Computed values

Task: estimate the r²SCAN+rVV10 result for C2H6 on Ir(111) with one fcc-hollow O per four surface Ir atoms in a (2×2) arrangement (molecularly adsorbed at 0.98 per nm²).
Answer: shortest bond from adsorbate H to surface Ir 2.00 Å, largest change in C-H bond length on adsorption 0.041 Å and largest C-C bond length change, adsorbed minus free molecule -0.010 Å